First-principles data

r²SCAN run on tetragonal CMgSbSc2 in P4/mmm finished: quadrupole coupling size (Mg) = 22.9 MHz, highest NQR line (Mg) = 6.86 MHz, field gradient Vzz (C) = 1.66 ×10²¹ V/m², field gradient's asymmetry (C) = 0.00, field gradient Vzz (Sb) = -5.27 ×10²¹ V/m², field gradient's asymmetry (Sb) = 0.00
r²SCAN run on MgRh2Se4 in Fd-3m finished: field gradient Vzz (Mg) = 0.00 ×10²¹ V/m², field gradient Vzz (Rh) = -3.52 ×10²¹ V/m², field gradient's asymmetry (Rh) = 0.00, field gradient Vzz (Se) = -3.45 ×10²¹ V/m², field gradient's asymmetry (Se) = 0.00
r²SCAN run on hexagonal GeNi2 in P-62m finished: elastic constant (C11) = 299 GPa, elastic constant (C12) = 157 GPa, elastic constant (C13) = 167 GPa, elastic constant (C33) = 168 GPa, elastic constant (C44) = 88.4 GPa
r²SCAN run on hexagonal Ga3Ge2MnY3 in P-62m finished: calculated band gap = 0.00 eV
r2SCAN+rVV10 run on Ca4LaTe5 in I4/mmm finished: mean Bader basin volume (Ca) = 14.9 Å³, mean Bader basin volume (La) = 24.2 Å³, mean Bader basin volume (Te) = 47.9 Å³
r2SCAN+rVV10 run on monoclinic Na2H2P2O6·6H2O in C2/c finished: elastic constant (C46) = 2.7 GPa
r2SCAN+rVV10 run on SbOF in Pnma finished: electron mass within layers = 0.51 m_e, electron density of states mass = 0.68 m_e, effective density of conduction states at 300 K = 1.4e+19 per cm³, distance to the next conduction band = 0.13 eV, hole mass = 2.9 m_e, hole mass within layers = 6.6 m_e
r²SCAN run on monoclinic Ga2Mn4Zn5 in P2/m finished: resistivity times mean free path along worst axis = 28.0 ×10⁻¹⁶ Ω m²
r2SCAN+rVV10 run on C12H11Cl3N3Ru in P-1 finished: mean Bader charge (Ru) = 1.41 e, mean Bader charge (C) = 0.25 e, mean Bader charge (N) = -1.30 e, mean Bader charge (H) = 0.11 e, mean Bader charge (Cl) = -0.57 e
r²SCAN run on trigonal O6RuTeTl in P312 finished: mean Bader charge (Tl) = 0.91 e, mean Bader charge (Ru) = 2.11 e, mean Bader charge (Te) = 3.33 e, mean Bader charge (O) = -1.06 e
r²SCAN run on tetragonal As2Th finished: plasma frequency = 4.93 eV, rms Fermi velocity = 8.89 ×10⁵ m/s, resistivity times mean free path = 19.3 ×10⁻¹⁶ Ω m², lowest plasma frequency = 3.22 eV, highest plasma frequency = 5.59 eV, resistivity times mean free path along best axis = 15.9 ×10⁻¹⁶ Ω m²
r²SCAN run on tetragonal Ga2ScZn in P4/mmm finished: unscreened plasma energy of free electrons = 5.94 eV, least unscreened plasma energy over polarisations = 5.84 eV, lowest plasmon = 14.39 eV, sunlight absorbed by an opaque piece = 37 %, daylight through a 10 nm film = 10 %, width of hyperbolic range = 0.00 eV
r2SCAN+rVV10 run on trigonal Be2Cl8NaTl3 in P-3m1 finished: distance to the next valence band = 0.01 eV
r²SCAN run on monoclinic Ac5O12Os2 in C2/m finished: electrons per atom (filled shells, Ac 6d) = 1.0, band centre from the valence band top (filled shells, Ac 6d) = -3.70 eV, electrons per atom (filled shells, Ac 5f) = 0.4, band centre from the valence band top (filled shells, Ac 5f) = -3.13 eV, electrons per atom (filled shells, Os 5d) = 5.5, band centre from the valence band top (filled shells, Os 5d) = -4.61 eV
r²SCAN run on FrSr(BH4)3 in P21212 finished: electron density of states mass = 0.83 m_e, effective density of conduction states at 300 K = 1.9e+19 per cm³, distance to the next conduction band = 0.36 eV, hole mass = 3.1 m_e, hole density of states mass = 5.6 m_e, effective density of valence states at 300 K = 3.3e+20 per cm³
HSE run on monoclinic ordered Zr0.5Ti0.5Te2 in P2/m finished: calculated band gap with spin-orbit coupling = 0.00 eV
r²SCAN run on orthorhombic ordered Sr0.5Ca1.5Pt in Pmc21 finished: nearest neighbours (Ca–Pt) = 2.92 Å, nearest neighbours (Sr–Pt) = 3.24 Å
r²SCAN run on La2YRh4Sb3 in P-4m2 finished: electrons per atom (filled shells, Rh 4d) = 8.5, band centre from the Fermi level (filled shells, Rh 4d) = -2.53 eV, electrons per atom (filled shells, Sb 5s) = 1.5, band centre from the Fermi level (filled shells, Sb 5s) = -10.20 eV, electrons per atom (filled shells, Sb 5p) = 3.4, band centre from the Fermi level (filled shells, Sb 5p) = -3.69 eV
r²SCAN run on orthorhombic MgS3Zn2 in Cmc21 finished: elastic constant (C44) = 26.2 GPa, elastic constant (C55) = 24.5 GPa, elastic constant (C66) = 27.5 GPa
r²SCAN run on trigonal C2Ge2TaTi3 in P3m1 finished: permittivity at 633 nm (ε1) = 1.6, permittivity at 633 nm (ε2) = 17
r²SCAN run on orthorhombic AlTc4Ti in Cmmm finished: colour CIELAB (L*) = 82, colour CIELAB (a*) = 1, colour CIELAB (b*) = -4, colour CIELAB (C*) = 4
r²SCAN run on CeVOSe2 in C2/m finished: nearest neighbours (V–O) = 2.05 Å, nearest neighbours (Ce–O) = 2.34 Å, nearest neighbours (V–Se) = 2.56 Å
r2SCAN+rVV10 run on chalcopyrite In0.5Ga0.5Sb finished: nearest neighbours (Ga–Sb) = 2.65 Å, nearest neighbours (In–Sb) = 2.82 Å
r²SCAN run on La2Mo3O12 in P-421m finished: shear modulus = 22.1 GPa, Young's modulus = 58.0 GPa, Poisson ratio = 0.31, density = 3.90 g/cm³, hydrostatic bulk modulus = 51.5 GPa, universal anisotropy index = 0.14 [measured: La2Mo3O12 (C2/c): density = 4.77 g/cm³ (289 K)]
r²SCAN run on monoclinic ordered Hf0.4Zr0.6 in C2/c finished: states at Fermi level with spin-orbit coupling = 0.71 per eV per atom, cohesive energy with spin-orbit coupling = 5.75 eV/atom
r²SCAN run on hexagonal In3PtSc3Sn2 in P-62m finished: reflectance (450 nm) = 55 %, reflectance (550 nm) = 45 %, reflectance (633 nm) = 52 %, reflectance (650 nm) = 53 %
r2SCAN+rVV10 run on SrPb2Se3 in Immm finished: formation energy = -1.24 eV per atom
r²SCAN run on orthorhombic CrO8Pa2Sr in Cmmm finished: net magnetic moment = 0.00 μB per atom
r2SCAN + spin-orbit coupling run on monoclinic MnPd4Pt in P2/m finished: magnetic anisotropy constant = 1.01 MJ/m³, magnetic anisotropy energy = 0.56 meV per magnetic atom
r²SCAN run on trigonal O6PbPuTi in P-31c finished: electron density of states mass = 23 m_e, effective density of conduction states at 300 K = 2.8e+21 per cm³, distance to the next conduction band of its spin = 0.00 eV, distance to the conduction bottom of the other spin = 0.63 eV, hole mass = 1.7 m_e, hole density of states mass = 1.2 m_e
r²SCAN run on tetragonal FeIr3La2P4 in P-4m2 finished: largest spin moment within a sphere = 2.68 μB
HSE run on trigonal BiO6SbTi in P312 finished: calculated least direct gap = 3.13 eV, calculated band gap with spin-orbit coupling = 2.91 eV, calculated least direct gap with spin-orbit coupling = 2.92 eV